Q: What does r2SCAN+D3(BJ) give for VMoS<sub>2</sub>Se<sub>2</sub> (R3m) ((0001) biaxial strain, ε = -0.8%)?
A: The (0001) out-of-plane strain is 0.404 %.

Task: estimate the r2SCAN result for Zr<sub>5</sub>N<sub>4</sub> (R-3m) (P = 10 GPa).
Answer: mean atomic volume 12.9 Å³ per atom

Task: estimate the PBEsol result for RbGeCl3 (Cmcm) (remark: without LO-TO splitting).
Answer: ω<sub>max</sub>(Γ) 234 cm^-1

Q: What does r2SCANh give for In<sub>3</sub>AlNAs<sub>3</sub> (P3m1) ((0001) biaxial strain, ε = -1.2%)?
A: The theoretical energy band gap is 0.23 eV.